Computed values

With r2SCAN+rVV10, we obtain for a C atom (in C2H5; bonded to 2 H and C, and to 2 Ru of the surface) of the adsorbed product of the step ZnEt2 → ZnEt* + Et* on Ru(0001) with a quarter monolayer of atomic oxygen adsorbed at hcp hollows in a (2×2) arrangement (θ = 0.99 nm⁻²) (remark: the product may have lower forms) a d_min(C–H) of 1.09 Å, a distance from C to its farthest bonded H neighbor of 1.12 Å, a C–C bond length of 1.51 Å, a minimum C–Ru bond distance to the substrate of 2.18 Å, a d_max(C–Ru_surf) of 2.39 Å and a height z (z = 0 at the top heavy atom of the adsorbate-free surface) of 0.8 Å.
Calculations on a C atom (in C4H13N2Zr; bonded to 3 H and N; C-N 1.44 Å) of the adsorbed product of the step O-Zr(NMe2)3* → O-ZrH(NMe2)2* + MeN=CH2 (earlier: Zr(NMe2)4 binds at O-H and loses NMe2 as HNMe2) on low-cristobalite SiO2 (101) facet terminated by single silanols at 4.9/nm² (θ = 0.61 nm⁻²) with r2SCAN+rVV10 (remark: the product may have lower forms) yield a d_min(C–H) of 1.10 Å, a distance from C to its farthest bonded H neighbor of 1.11 Å and a height z (z = 0 at the top heavy atom of the adsorbate-free surface) of 3.3 Å.